Calculated properties

CaZn4Te5 [I-4m2]
functional: DFT-LDA
m_h* (harmonic average over directions): 0.539 m_e

calcium hexafluorotitanate [Fm-3m], uniaxial [110] strain of +2%
functional: GGA-PBEsol
E_strained − E_unstrained: 0.759 meV/atom
uniaxial stress (tension positive): 0.715 GPa

CdTi2C [R3m]
functional: rev-vdW-DF2
electronic DOS in a window of about ±0.2 eV centered on the Fermi energy: 0.650 states/eV per atom
average v_F: 2.877 10⁵ m/s

Pd3Cd2 [I4/mmm]
functional: LAK
electronic DOS in a window of about ±0.2 eV centered on the Fermi energy: 0.273 states/eV per atom

NbRu2Ge [Fm-3m]
functional: DFT-LDA
electronic DOS in a window of about ±0.2 eV centered on the Fermi energy: 1.459 states/eV per atom
average v_F: 1.898 10⁵ m/s

Mg2RuH6 [Fm-3m]
functional: DFT-LDA
mean atomic volume: 8 Å3/atom

Ba2SrZn [P4/mmm]
functional: rMS-RPBEl
electronic DOS in a window of about ±0.2 eV centered on the Fermi energy: 1.184 states/eV per atom
average v_F: 2.952 10⁵ m/s

Ni8Sn [I4/mmm], (001) in-plane biaxial strain of -1.5%
functional: HSE
remark: doubtful: it relaxed to a cell whose proportions differ from the given one's by over 8%
mean atomic volume: 12 Å3/atom

SrCu2SiSe2Te2 [C2], lattice fixed to that of BaCu2SiSe2Te2
functional: HSE
mean nearest-neighbor separation: 2.528 Å
average distance from the Sr site to its 12 nearest neighbors: 3.624 Å

NiAlSn [F-43m]
functional: GGA-PBEsol
E_f: -0.4 eV per atom

Ga5As4Bi [Imm2]
functional: PET-OMat-S (machine-learned potential)
incompressibility: 52 GPa

NbRh2Pd [P4/mmm]
functional: GGA-PBEsol
mean atomic volume: 14 Å3/atom

fluorite CdF2 [Fm-3m], -2.25% uniaxial strain along [111], other dimensions held
functional: G0W0+BSE
E_b (lowest direct exciton): 0.702 eV
refractive index at λ = 589 nm from the Bethe–Salpeter equation: 1.625
lab value: unstrained CdF2 (fluorite, Fm-3m): refractive index = 1.576 (single crystal, at 589 nm)

Rb4Pd2AsP3 [Pm]
functional: GGA-PBEsol
remark: doubtful
relative permittivity ε_r (electronic contribution, averaged over directions): 7.412
directionally averaged long-wavelength refractive index: 2.723

9R-barium ruthenate [R-3m], sheared by +5.4% between the [1-100] and [11-20] axes
functional: r²SCAN
lowest zone-center optical phonon frequency (negative if imaginary): 69.35 cm^-1

CaFeCoSi2 [I-4m2]
functional: PET-OMat-S (machine-learned potential)
mean atomic volume: 15 Å3/atom